Computed values

Task: estimate the PET-MAD-S 1.6 (machine-learned potential) result for PdAuSn8 intermetallic (space group C222, orthorhombic).
Answer: bulk elastic modulus 54 GPa

Q: What does MACE-MPA-0+D3(BJ) (machine-learned potential) give for Ga2Al2GeO8 (space group C2/m, monoclinic)?
A: The bulk elastic modulus is 154 GPa.

Task: estimate the DFT (PBE) result for the lutetium yttrium aluminum oxide LuYAl2O6 (space group Imm2, orthorhombic).
Answer: bulk elastic modulus 186 GPa

Q: What does PET-MAD-S 1.6 (machine-learned potential) give for the ruthenium zirconium niobium nitride RuZr2NbN4 (space group Cmmm, orthorhombic)?
A: The bulk elastic modulus is 254 GPa.

Task: estimate the r2SCAN+D4 result for AuGa2 (space group Fm-3m).
Answer: bulk elastic modulus 89 GPa

Q: What does PET-OMAD-S (machine-learned potential) give for ordered AlP0.5As0.5 (space group P2_13, cubic)?
A: The bulk elastic modulus is 74 GPa.

Q: What does PET-OMat-S (machine-learned potential) give for the barium calcium arsenide BaCa2As2 (space group P-3m1, trigonal)?
A: The bulk elastic modulus is 35 GPa.

Q: What does vdW-DF give for LiBi (space group P4/mmm)?
A: The bulk elastic modulus is 31 GPa.

Task: estimate the r2SCAN meta-GGA result for LaB6 (lanthanum hexaboride) (space group Pm-3m, cubic).
Answer: bulk elastic modulus 181 GPa
In the lab, it shows a bulk modulus of 173 GPa (CaB6 type).

Q: What does rVV10 give for 2H-tungsten disulphide?
A: The bulk elastic modulus is 61 GPa.
In the lab, WS2 (P63/mmc) shows a bulk modulus of 61 GPa.

Task: estimate the MACE-MPA-0 (machine-learned potential) result for Pt2RuNiSi4 (space group Pm).
Answer: bulk elastic modulus 180 GPa

Q: What does CHGNet 0.3.0 (machine-learned potential) give for alpha-titanium (space group P6_3/mmc, hexagonal)?
A: The bulk elastic modulus is 82 GPa.
Experimentally, it has a bulk modulus of 108 GPa (polycrystal, 293 K).

Task: estimate the PET-OMat-S (machine-learned potential) result for the cobalt zinc oxide CoZnO2 (space group P3m1, trigonal) (remark: not the ground state).
Answer: bulk elastic modulus 132 GPa

Task: estimate the MACE-MPA-0 (machine-learned potential) result for CuIr intermetallic (space group P-3m1, trigonal).
Answer: bulk elastic modulus 231 GPa

Task: estimate the PET-OMat-S (machine-learned potential) result for DyFePd4 intermetallic (space group P-6m2, hexagonal).
Answer: bulk elastic modulus 129 GPa

Q: What does GFN1-xTB (tight binding) give for wurtzite gallium(III) arsenide (space group P6_3mc, hexagonal)?
A: The bulk elastic modulus is 56 GPa.
In the lab, GaAs (zincblende, F-43m) shows a bulk modulus of 75.5 GPa (300 K).

Task: estimate the DFT (PBEsol) result for cubic tripotassium bismuthide (space group Fm-3m, cubic).
Answer: bulk elastic modulus 13 GPa

Task: estimate the DFT (PBE) result for RhAl (space group P3m1).
Answer: bulk elastic modulus 144 GPa

Task: estimate the DFT (PBE) result for Ni (space group Fm-3m) (remark: doubtful).
Answer: bulk elastic modulus 206 GPa
In the lab, it shows a bulk modulus of 176 GPa (polycrystal, annealed, commercial purity).

Q: What does DFT (PBE) give for CdSiN2 (space group P3m1, trigonal)?
A: The bulk elastic modulus is 134 GPa.

Q: What does PET-OMAD-S+D3(BJ) (machine-learned potential) give for In2PBr (space group R3m, rhombohedral)?
A: The bulk elastic modulus is 27 GPa.

Task: estimate the DFT (PBEsol) result for ordered In0.5Sc0.5N (space group Cm, monoclinic).
Answer: bulk elastic modulus 139 GPa

Q: What does DFT (PBE) give for MgScAgTl (space group F-43m)?
A: The bulk elastic modulus is 64 GPa.

Q: What does PET-OMat-S (machine-learned potential) give for TaSi4C5 (space group P3m1, trigonal)?
A: The bulk elastic modulus is 201 GPa.

Q: What does DFT-LDA give for PtAu intermetallic (space group R-3m, rhombohedral)?
A: The bulk elastic modulus is 249 GPa.

Q: What does PET-OMat-S+D3(BJ) (machine-learned potential) give for the sodium tin molybdenum oxide Na2SnMoO6 (space group R-3, rhombohedral)?
A: The bulk elastic modulus is 140 GPa.

Task: estimate the MACE-MPA-0 (machine-learned potential) result for ordered Sn0.25Si0.75 (space group P-4m2, tetragonal).
Answer: bulk elastic modulus 74 GPa

Task: estimate the SevenNet-0 (machine-learned potential) result for Sc2O2Te (space group I4/mmm, tetragonal).
Answer: bulk elastic modulus 74 GPa

Task: estimate the MACE-MPA-0 (machine-learned potential) result for Pt2NCl (space group P-4m2, tetragonal).
Answer: bulk elastic modulus 97 GPa

Q: What does DFT (PBEsol) give for Hg3SeTe2 (space group Imm2, orthorhombic) (on the lattice of Cd3SeTe2)?
A: The bulk elastic modulus is 49 GPa.

Q: What does DFT (PBEsol) give for the cadmium zinc sulfide Cd2ZnS3 (space group Imm2, orthorhombic)?
A: The bulk elastic modulus is 67 GPa.

Task: estimate the PET-OMat-S (machine-learned potential) result for VSiC2 (space group P6_3mc, hexagonal).
Answer: bulk elastic modulus 194 GPa